## Mo (molybdenum) in Im$\bar{3}$m, pair of substitutional silicon (replacing molybdenum) and interstitial nitrogen atoms, periodic simulation cell of 108 sites
DFT (r2SCAN) results
remark: not checked against measurements; the interaction reaches far, so further shells and periodic images may matter
binding energy of the lowest-energy configuration found (positive = attractive): 0.710 eV

## Ru in P63/mmc, Ti-H pair (Ti on Ru's site and interstitial H), 96-site supercell, 3.29 Å apart, sharing 3 host neighbours, H beside 6 Ru
DFT (r2SCAN) results
remark: not checked against measurements
binding energy E$_{b}$ (positive values indicate an attractive interaction): 0.054 eV

## Cu (copper) in Fm$\bar{3}$m, pair of substitutional cobalt (replacing copper) and interstitial nitrogen atoms, 108-site supercell, pair separation 3.12 Å, 3 common host neighbors, N coordinated by 6 Cu
RPBE on rescaled r2SCAN geometries results
remark: not checked against measurements
binding energy E$_{b}$ (positive values indicate an attractive interaction): -0.066 eV